A film with its surfaces parallel to the (100) planes of MgHfBi (about 11 Å thick ({110} on the underlying tetragonal axes), with Cd for the outermost Mg) was studied in HISS, where its computed E$_g$ equals 0.00 eV.
Within HSE06 hybrid DFT, Ag$_2$SnS$_2$Te (Cmc2$_1$, no. 36) is found to have a computed E$_g$ of 1.17 eV.
An atomically thin sheet of ZrSHBr (R3m, no. 160) (4 layers) was studied in HSE06+D3(BJ) (remark: doubtful: the run may have ended in a false, metastable or unconverged electronic or spin state), where its computed E$_g$ equals 0.54 eV.
a (001)-oriented La$_8$PdSn$_2$ surface (C2/m, no. 12) (6.4 Å film) was studied in HSE06 hybrid DFT, where its computed E$_g$ equals 0.00 eV.
Within HSE06 hybrid DFT, a film with its surfaces parallel to the (10-10) planes of TiTaAl (about 8 Å thick, with Cd for the outermost Al) is found to have a computed E$_g$ of 0.00 eV.
Within HISS, InAlO$_3$ (R3c, no. 161) is found to have a computed E$_g$ of 5.26 eV.
A film with its surfaces parallel to the (10-10) planes of MoVC$_2$ (about 10 Å thick, with Si for the outermost C) was studied in HISS, where its computed E$_g$ equals 0.00 eV.
Within HSE06 hybrid DFT, a (10-10)-oriented WPt$_5$ surface (R32, no. 155) (6.9 Å film) is found to have a computed E$_g$ of 0.00 eV.